Computed values

Crystal, Space group, Method, Permittivity at 633 nm (ε1), Permittivity at 633 nm (ε2)
tetragonal Ti₂GaSb₃ (titanium gallium antimonide), P-4m2, r2SCAN, 17, 24
LaY2Ir9, R-3m, r2SCAN, -10, 33
Pd3Au4Bi, Immm, r2SCAN, -6.7, 15
orthorhombic intermetallic TiPdPt, Pnma, r2SCAN, 9.6, 26
trigonal BaMg₂CoH₈ (barium magnesium cobalt hydride), P-3m1, r2SCAN, 0.70, 1.1
cubic N4 Si1 Ta3, Pm-3m, r2SCAN, -17, 18
Sc3ZrC2Te2, P3m1, r2SCAN, 8.6, 13
orthorhombic KBi₂Cl₈ (potassium bismuth chloride), Cmmm, r2SCAN+rVV10, 3.7, 0.14
TiMoSb4, Cm, r2SCAN, 15, 23
Ta5Ru6Sn, P2/m, r2SCAN, 12, 29
monoclinic intermetallic Zr₂Rh₃Cu₄, C2/m, r2SCAN, 9.6, 22
tetragonal intermetallic Y₂Ni₄CuGa₃, P-4m2, r2SCAN, -5.7, 16
cubic Nb, Im-3m, r2SCAN, -1.7, 18
orthorhombic intermetallic ScIn₂, Pnma, r2SCAN, -0.94, 21
tetragonal intermetallic Ca₃HfRh₄, P4/mmm, r2SCAN, -6.7, 9.9
Au4In3Ga4, Immm, r2SCAN, -26, 24